the palladium/gallium phosphide (100) metal-semiconductor junction was studied in r2SCAN with HSE06 band edges (remark: this method failed a lab check: a barrier's change between two contacts on one III–V crystal; this method failed a lab check: a barrier's change between two nitrides or other such compounds on Si or Ge), where its Schottky barrier height for electrons equals 1.33 eV and its Schottky barrier height for holes equals 0.91 eV. When Pd on GaP is measured, the Schottky barrier for electrons is 1.33 eV (single crystal, (100) face, 3.8e+17 carriers per cm³, 300 K, 20-45 A Pd interlayer under Au, chemically deposited, photoelectric threshold). the orthorhombic SrSn(001)/hexagonal silicon nitride (10-10) contact was studied in r2SCAN+rVV10 with HSE06 band edges (remark: this method failed a lab check: a barrier's change between two metals on one substrate), where its Schottky barrier height for electrons equals 3.41 eV and its Schottky barrier height for holes equals 2.38 eV.